Computed values

* hydroxylated wz-ZnO(0001) (5.6 μ-OH nm⁻²), surface O atom (bonded to H and Zn, and to Sn of the adsorbate; donating an H bond to O; 0.6 Å above the adsorbate-free surface's top heavy atom) beside the adsorbed product of the step O-SnMe(NMe2)2* + H2O → O-SnMe(NMe2)(OH)* + HNMe2 (earlier: SnMe(NMe2)3 binds at O-H and loses NMe2 as HNMe2), at a coverage of 0.92/nm²: r²SCAN ΔSCF on r²SCAN+rVV10 geometries (remark: its lab check passed, but had no case like this; the slab has an unscreened polarization field; the product may have lower forms) final-state (screening) contribution to the O 1s binding energy shift from the substrate line 0.91 eV